{"compound": "a Si vacancy near the interface of nitrided SiO2 on the polar faces of 4H-SiC", "system": "3.2 Å into the 4H-SiC from interface 1, the Si face, (0001), of 4H-SiC against nitrided SiO2, at a site bonded to 4 C", "method": "HSE06", "remark": "one site in one model; a metastable level; the defect moves or rebonds away from this site; a broken-symmetry spin state; this method missed its lab check", "(0/-1) charge transition level above the VBM of 4H-SiC [eV]": 2.21, "0/-1 transition level below the CBM of 4H-SiC [eV]": 0.93, "E(0/-1) − EV, with EV of amorphous SiO₂ [eV]": 4.73, "separation between the amorphous SiO₂ conduction-band edge and the 0/-1 trap level, EC − Et [eV]": 2.74}